DFT results

BaSn (Cmcm)
functional: DFT-PBE
DOS near EF (about ±0.2 eV): 0.393 states/eV per atom
mean Fermi speed: 3.318 10⁵ m/s